harmonic transition-state theory on optB88-vdW//rev-vdW-DF2 gives the reaction BHF* → BF* + H* on Ir(100) (remark: the same calculation in rev-vdW-DF2 missed its lab check on barriers; the saddle is mainly another motion than the bond's breaking) a log10(k_f/s⁻¹) at 200 °C of 12.1, a log10(k_f/s⁻¹) at 300 °C of 12.1, a log10(k_f/s⁻¹) at 400 °C of 12.1 and a log10 k_b (s⁻¹ per site, unit coverages) at 300 °C of -1.1.
LC-ωPBE-D3(BJ)/SMD//B3LYP-D4 gives the Ge-Ge bond oxidation of GeH₂(OH)-GeH₃ (germanium cluster model) by peracetic acid with HF in aqueous solution (microsolvated by 3 additional waters, 1 M etchant with its components preassociated, oxidation via a stepwise route) (remark: this method missed its lab check; ωB97M-V's barriers for Ge and SiGe are far above those from measured etch rates) an effective activation Gibbs energy at 25 °C (maximum rise above the lowest preceding minimum, reactants included) of 135.3 kJ mol⁻¹ and a log10 of the Eyring rate constant per bond (s⁻¹) at 25 °C and 1 M preassociated etchant of -10.9.
RPBE//rev-vdW-DF2 predicts that the reaction Ru(chd)(CO)3(g) + O3(g) → Ru(s) + C6H6(g) + 3 CO2(g) + H2(g) (chd: 1,3-cyclohexadiene) (remark: this method missed its lab check, putting depositions too far uphill) has a reaction energy without zero-point or thermal corrections of -8.50 eV, a Δ_rG at 200 °C, p_i = 1 bar for every gas of -10.35 eV, a Δ_rG at 300 °C, p_i = 1 bar for every gas of -10.70 eV and a Δ_rG at 400 °C, p_i = 1 bar for every gas of -11.05 eV.
harmonic transition-state theory on r2SCAN+rVV10//rev-vdW-DF2 predicts that the reaction SiH4* + F* → SiH3* + HF* on Si-terminated PtSi(011) (axes b < a < c) precovered with 5.1 F per nm² (1.58 nm² cell) (remark: the same calculation in rev-vdW-DF2 missed its lab check on clean surfaces' barriers; it may split as it lands; the surface itself rearranges; the barrier may be too high, as the path starts above the reactants' lowest state) has a base-10 logarithm of the per-site forward rate constant in s⁻¹ at 200 °C and unit coverages of -9.6, a base-10 logarithm of the per-site forward rate constant in s⁻¹ at 300 °C and unit coverages of -5.8 and a base-10 logarithm of the per-site forward rate constant in s⁻¹ at 400 °C and unit coverages of -3.2.
DFT (PBEsol) predicts that the band of the wag of NH2 bonded to Al (mixed with the rock of NH2 bonded to Al; the 2nd highest in wavenumber of 4 such; 2 modes per cell) on AlN(0001) with 0.75 ML NH₂ and 0.25 ML NH₃ on the top-layer Al atoms (supercell cross-section 1.0 nm²) (remark: not checked against measurements; the slab has an unscreened polarization field) has an absolute IR intensity A per cell (E-field perpendicular to the surface) of 0.0 km/mol.
r2SCAN meta-GGA gives a Ga atom (bonded to 4 O; 3.79 Å from the defect) at an O vacancy (charge 0; the missing O was bonded to 2 Ga and 1 Zn; nearest metals Zn at 1.6 Å, Ga at 1.7 Å, Ga at 1.7 Å, Ga at 3.2 Å and Ga at 3.7 Å) in a-Ga-Zn-O (cation ratio Ga:Zn = 5:1) (remark: such values missed their lab check; a learned potential made the glass) a ⁷¹Ga NMR quadrupolar coupling parameter C_Q of 18.2 MHz and an EFG asymmetry parameter η of 0.69.
r2SCAN+rVV10 predicts that one Sr atom on a substrate-free 1T-TiS₂ single layer with an isolated S vacancy in the upper atomic plane of S (landing site when arriving from above) (remark: the spin state depends on the k-mesh) has a Hirshfeld atomic spin moment, Sr of 0.04 μB and a total magnetization of 3.76 μB.
harmonic transition-state theory on rev-vdW-DF2 predicts that loss of CH₃ from adsorbed Ta(CH₃)₃Cl, giving Ta(CH₃)₂Cl* and CH₃*, on Al-terminated Al₃Ta(110) already carrying 2.9 C₂H₅ per nm² (cell cross-section 1.4 nm^2) (remark: this method missed its lab check on clean surfaces' barriers; the saddle has no imaginary mode on a rigid slab) has a log10(k_f/s⁻¹) at 200 °C of 3.5, a log10(k_f/s⁻¹) at 300 °C of 5.3, a log10(k_f/s⁻¹) at 400 °C of 6.6 and a log10 k_b (s⁻¹ per site, unit coverages) at 300 °C of 4.4.
DFT (PBEsol) gives the band of the rock of CH3 bonded to Si (the highest in wavenumber of 3 such; 3 modes per cell) at the reacting site after the step O-H* + SiMe3(NMe2) → O-SiMe3* + HNMe2 on Si0.5Ge0.5(100), with OH on each dimer's Si and H on its Ge, on alternate sides of the row (1.2 nm² cell) (remark: not checked against measurements; one random arrangement of the alloy; the product may have lower forms) an absolute IR intensity A per cell (E-field perpendicular to the surface) of 48 km/mol.
HSE06 hybrid DFT gives lithium substituting for gallium paired with a nitrogen-site vacancy (LiGa–VN) in GaN (charge 0, spin 1/2, about Cs symmetry, nucleus: Ga with 4 N at 1.93 to 1.98 Å, 6.21 Å from the atom with the most spin) (remark: this charge is never the stable one; rough, as it's sensitive to the k-mesh; the isotropic part lacks core polarization) a gallium-69 contact hyperfine constant of 17.5 MHz and an anisotropic part (A∥ − a_iso)/2 of the ⁶⁹Ga hyperfine interaction of 1.19 MHz.
r2SCAN+rVV10 gives the etch step (*Si)2(*SiBr)SiBr + MeOH(g) → (*Si)2(*SiBr)Si(OCH3) + HBr(g) (MeOH replacing Br) on Si(100)-(2×1):Br with one Br per dimer atom (supercell cross-section 1.18 nm²) a post-reaction outward dipole of the simulation cell minus that of the pre-reaction surface (any gas-phase product excluded) of 0.15 e Å.
rev-vdW-DF2 predicts that an ordered monolayer of the carboxylic acid C13H10O2 (R-COOH → RCOO* + ½ H2, R = biphenyl-4-yl) on bare Cu(100) substrate (5.26 × 10¹⁴ molecules/cm², 2 per cell) has a mean number of adsorbate–substrate bonds of 2.5 per molecule and an average adsorbate–substrate bond length d(O–Cu) of 2.03 Å.